Calculated properties

Q: What does HISS give for A15 Mo3Ge (Pm-3n)?
A: The mean density of states in a window of roughly ±0.4 eV centred on E<sub>F</sub> is 0.377 states/eV per atom.

Task: estimate the hybrid DFT (HSE06) result for Pd<sub>4</sub>Ca<sub>2</sub>Ge<sub>3</sub>Si (No. 115).
Answer: mean density of states in a window of roughly ±0.4 eV centred on E<sub>F</sub> 0.358 states/eV per atom